First-principles data

VFeSb in #194 | MACE-MPA-0 (machine-learned potential) | volume 14.7 Å³ per atom
Ga₅AlP₆ in #115, Si at the Ga position (site 3 of 3), substituted fraction x = 1/20 | r2SCAN+D3(BJ) (remark: doubtful) | net spin moment of the cell 0.469 μB | largest spin moment on one atom 0.055 μB
In₃Ga₃As₂Sb₄ in #156, neutral In self-interstitial, supercell of 36 atoms | r2SCAN-L | calculated gap between filled and empty levels 0.000 eV
HfTiVSe₆ in #8, sheet, 1-layer slab | rVV10 | cleavage energy 0.43 J/m²